Task: estimate the PBEsol result for the neutral Vac_Sn defect in Pd13Sn2 [#2] (supercell size: 30 atoms, chemical potential limit: Pd-rich).
Answer: formation energy 1.69 eV